DFT results

In4AlP2As3 (space group C2), (100) surface, 4.7 Å film
functional: SCAN
electron work function: 4.34 eV